Computed values

With LAK on r2SCAN geometries, we obtain for an In atom (bonded to 6 O; to 5 O without the defect; 3.73 Å from the defect) at interstitial H (charge +1; as a hydroxyl; nearest metals Ga at 2.4 Å, Zn at 2.4 Å, Zn at 2.5 Å, Zn at 2.8 Å and Ga at 2.9 Å) in amorphous form of InGaZnO4 (remark: such values missed their lab check, which had only other elements; a learned potential made the glass) an indium-115 quadrupolar coupling C_Q of 315 MHz.